Simulation summary

a (001) superlattice of perovskite BaTiO3 and CaTiO3, 1 and 1 cation planes in turn, stress-free, space group Pmm2
functional: HSE06 on r2SCAN+rVV10 geometries
remark: not checked against measurements
computed band gap: 3.53 eV